Task: estimate the rev-vdW-DF2 result for the CoSi$_{2}$(110) surface reaction SiI$_{3}$N(C(CH$_{3}$)(NCH(CH$_{3}$)$_{2}$))(CH(CH$_{3}$)$_{2}$) → iPr-amd + SiI$_{3}$ (Co/Si termination, all species adsorbed) (iPr-amd: N,N'-diisopropylacetamidinate).
Answer: transition-state N–Si bond length for the bond being broken 2.93 angstrom, magnitude of the TS imaginary frequency with the slab atoms held fixed 28 cm⁻¹, net charge on the adsorbate at the saddle point (Bader partitioning) -0.98 e and ZPE(TS) − ZPE(reactant state) -0.08 eV